Computed values

[r²SCAN] low-density a-InGaZnO4 (ρ = 5.53 g/cm³), O atom (bonded to 3 In and 1 Zn; 2.98 Å from the defect) at an O vacancy (charge 0; the missing O was bonded to 3 In and 1 Ga; nearest metals In at 2.2 Å, Ga at 2.2 Å, In at 2.4 Å, In at 2.8 Å and In at 3.0 Å) (remark: not checked against measurements; a learned potential made the glass; with the core hole its sign may differ): initial-state O 1s binding-energy shift (relative to its element's mean in the defect-free film) = 0.66 eV, initial-state O 1s binding-energy shift (relative to the same atom without the defect) = 0.24 eV